Calculated properties

Task: estimate the r²SCAN result for cubic ZrCuZn2 in F-43m.
Answer: ratio of absorption cross-section to particle volume for a small sphere suspended in water at wavelengths of 400 to 700 nm 14 μm²/μm³ and ratio of absorption cross-section to particle volume for a small sphere suspended in water at wavelengths of 700 to 1350 nm 6.7 μm²/μm³

Task: estimate the r²SCAN result for hexagonal CoNi7 in P-6m2.
Answer: ratio of absorption cross-section to particle volume for a small sphere suspended in water at wavelengths of 400 to 700 nm 13 μm²/μm³ and ratio of absorption cross-section to particle volume for a small sphere suspended in water at wavelengths of 700 to 1350 nm 3.4 μm²/μm³

Q: What does r²SCAN give for tetragonal Y5ZnAl4 in P4/mmm?
A: The ratio of absorption cross-section to particle volume for a small sphere suspended in water at wavelengths of 400 to 700 nm is 13 μm²/μm³ and the ratio of absorption cross-section to particle volume for a small sphere suspended in water at wavelengths of 700 to 1350 nm is 2.9 μm²/μm³.

Q: What does r²SCAN give for orthorhombic TbNiGe in Pnma?
A: The ratio of absorption cross-section to particle volume for a small sphere suspended in water at wavelengths of 400 to 700 nm is 15 μm²/μm³ and the ratio of absorption cross-section to particle volume for a small sphere suspended in water at wavelengths of 700 to 1350 nm is 7.0 μm²/μm³.

Q: What does r²SCAN+rVV10 give for Sn4Bi2Sb in R-3m?
A: The ratio of absorption cross-section to particle volume for a small sphere suspended in water at wavelengths of 400 to 700 nm is 4.1 μm²/μm³ and the ratio of absorption cross-section to particle volume for a small sphere suspended in water at wavelengths of 700 to 1350 nm is 1.1 μm²/μm³.

Task: estimate the r²SCAN result for tetragonal BaAuInGe2 in I4mm.
Answer: ratio of absorption cross-section to particle volume for a small sphere suspended in water at wavelengths of 400 to 700 nm 19 μm²/μm³ and ratio of absorption cross-section to particle volume for a small sphere suspended in water at wavelengths of 700 to 1350 nm 5.1 μm²/μm³

Q: What does r²SCAN give for tetragonal CaMnFeP2 in I-4m2?
A: The ratio of absorption cross-section to particle volume for a small sphere suspended in water at wavelengths of 400 to 700 nm is 16 μm²/μm³ and the ratio of absorption cross-section to particle volume for a small sphere suspended in water at wavelengths of 700 to 1350 nm is 5.3 μm²/μm³.

Task: estimate the r²SCAN result for YbSn3 in Pm-3m.
Answer: ratio of absorption cross-section to particle volume for a small sphere suspended in water at wavelengths of 400 to 700 nm 9.2 μm²/μm³ and ratio of absorption cross-section to particle volume for a small sphere suspended in water at wavelengths of 700 to 1350 nm 1.8 μm²/μm³

Task: estimate the r²SCAN result for orthorhombic YMnRu in Imma.
Answer: ratio of absorption cross-section to particle volume for a small sphere suspended in water at wavelengths of 400 to 700 nm 14 μm²/μm³ and ratio of absorption cross-section to particle volume for a small sphere suspended in water at wavelengths of 700 to 1350 nm 4.5 μm²/μm³

Task: estimate the r²SCAN result for LaCu6 in P21/c.
Answer: ratio of absorption cross-section to particle volume for a small sphere suspended in water at wavelengths of 400 to 700 nm 19 μm²/μm³ and ratio of absorption cross-section to particle volume for a small sphere suspended in water at wavelengths of 700 to 1350 nm 4.4 μm²/μm³

Task: estimate the r²SCAN result for CaPd2P2 in I4/mmm.
Answer: ratio of absorption cross-section to particle volume for a small sphere suspended in water at wavelengths of 400 to 700 nm 18 μm²/μm³ and ratio of absorption cross-section to particle volume for a small sphere suspended in water at wavelengths of 700 to 1350 nm 11 μm²/μm³

Q: What does r²SCAN give for orthorhombic Y3Mg2Pt3In in Amm2?
A: The ratio of absorption cross-section to particle volume for a small sphere suspended in water at wavelengths of 400 to 700 nm is 21 μm²/μm³ and the ratio of absorption cross-section to particle volume for a small sphere suspended in water at wavelengths of 700 to 1350 nm is 6.8 μm²/μm³.